Simulation summary

With r2SCAN, we obtain for Mg₂LiNaN₂ [P2₁/m, No. 11] a V/N of 12.8 A^3/atom. With PBE, we obtain for Ni₂NbB₂ [C2/m, No. 12] a V/N of 10.1 A^3/atom. With r2SCAN, we obtain for HfNi2Si2 [I4/mmm] a shear elastic modulus of 86 GPa and a Young's modulus (Y) of 224 GPa. Calculations on Tl4TiSe4 [P21/c] with r²SCAN+rVV10 yield a shear elastic modulus of 9 GPa and a Young's modulus (Y) of 24 GPa. Calculations on NaAg2Sb [I-42d] with r²SCAN+rVV10 yield a net spin moment of 0.00 μB per atom. With r²SCAN+rVV10, we obtain for ThLa₂GeSe₃ [Cc, No. 9] an E_form of -1.89 eV/atom. With r2SCAN, we obtain for Ca3Ni2Cu2Si4 [Immm] a V/N of 17.6 A^3/atom. With r²SCAN+rVV10, we obtain for ThGeI₆ [P3̄1c, No. 163] an E_form of -0.93 eV/atom. Calculations on TlLi₃O₂ [P2₁/m, No. 11] with r²SCANh yield a calculated smallest direct gap of 2.31 eV and a crystal density of 5.92 g/cm^3. Calculations on AlZnNi₂ [P4/mmm, No. 123] with r2SCAN yield an incompressibility of 173 GPa. With r2SCAN, we obtain for Sn₂La₃Si [Cmcm, No. 63] an E_form of -0.85 eV/atom. With r2SCAN, we obtain for GaNiZr₄ [I422, No. 97] an E_form of -0.38 eV/atom.